When Sc5Re2C7 (Cmmm) is calculated with r2SCAN+rVV10, the volume is 12.1 Å³/atom.

When monoclinic Ba2AcN2I (Pc, #7) (no spin) is calculated with r2SCAN+rVV10, the volume is 27.4 Å³/atom.